First-principles data

rev-vdW-DF2 with spin-orbit coupling run on WSe2, 6 layers, stacked AbA BcB CaC BcB CaC AbA, sites lettered from the bottom, anions in capitals (remark: not checked against measurements) finished: layer 5 contribution to the CBM (layers counted from the bottom) = 11 %, layer 6 contribution to the CBM (layers counted from the bottom) = 2 %
r²SCAN on r²SCAN+rVV10 geometries run on hydroxylated monoclinic ZrO2 (001) facet with 7.5 μ-OH groups per nm², C atom (in C6H18N3Zr; bonded to 3 H and N; one of 6 alike) of the adsorbed product of the step O-H* + Zr(NMe2)4 → O-Zr(NMe2)3* + HNMe2, coverage 0.93 per nm² (remark: the product may have lower forms) finished: Bader charge on C in the ground state = 0.43 e, net Bader charge of the core-ionized carbon atom, core-hole charge included = -0.73 e, number of electrons gained by the adsorbate on core-hole formation from Bader analysis, which overestimates the charge transfer = 0.12, range of initial-state C 1s core-level shifts among like atoms (max − min) = 0.48 eV
r²SCAN+rVV10 run on (101) surface of α-cristobalite SiO2 with 4.9 Q³ silanols/nm², band of the O-H stretch of weakly hydrogen-bonded OH bonded to Si (one mode per cell) at the reacting site before the step O-SiMe3* + InMe3 → O-InMe2* + SiMe4 (earlier: SiMe3(NMe2) binds at O-H and loses NMe2 as HNMe2), 1.6 nm² cell (remark: such values missed their lab check in r2SCAN+rVV10; rough for a hydrogen-bonded group) finished: 0→1 transition wavenumber (Morse oscillator estimate) = 3565 cm⁻¹
rev-vdW-DF2 run on reaction Ni(CH2CHCH2)2* → Ni(CH2CHCH2)* + CH2CHCH2* on Ni-terminated δ-Ni2Si(100) (axes b < a < c) precovered with 7.6 H per nm², 1.05 nm² cell finished: transition-state Ni–C bond length for the bond being broken = 2.35 angstrom, imaginary frequency of the transition state (magnitude, rigid slab) = 123 cm⁻¹, q_ads(TS), net Bader charge = -0.18 e, ZPE(TS) − ZPE(reactant state) = -0.02 eV
RPBE run on a single Pd adatom on Ta(100) (remark: the same calculation in r2SCAN+rVV10 missed its lab check on barriers) finished: lowest hopping diffusion barrier = 0.995 eV
r²SCAN with a full core hole run on amorphous indium zinc oxide with an atomic In:Zn ratio of 1:3, O atom (neighbours Zn at 1.96 Å (which has 4 O), Zn at 2.05 Å (4 O), Zn at 2.09 Å (4 O), In at 2.16 Å (6 O)), defect-free, quenched sample 6, 1 eV broadening, energy scale calibrated to ZnO's measured peak (remark: such values missed their lab check; a learned potential made the glass) finished: onset energy of the oxygen K-edge NEXAFS spectrum at the 0.25 Mb level = 531.81 eV, O K-edge XAS centroid (528–548 eV) = 538.43 eV, 1st peak energy in O K-XANES (of 3 peaks) = 534.9 eV, energy of the 2nd of 3 peaks in the O K-edge XANES = 538.9 eV, energy of the 3rd of 3 peaks in the O K-edge XAS spectrum = 542.7 eV
r²SCAN on PBEsol geometries run on hexagonal Ru [P63/mmc], random distribution of Sn on the Ru sublattice, 6.2 per 100 lattice sites finished: approximate percentage of the projected density of states at E_F on Ru atoms = 98 %, approximate percentage of the projected density of states at E_F on Sn atoms = 2 %
r²SCAN+rVV10 run on N2 adsorbed on GaN(0001) with OH on 3/4 of the top Ga atoms and H2O on the remaining 1/4, coverage 0.95 per nm², intact (remark: not checked against measurements; the slab has an unscreened polarization field; the surface is metastable, as it has a lower form) finished: adsorption energy, defined as E(adsorbate/surface) − E(surface) − E(free adsorbate) = -0.13 eV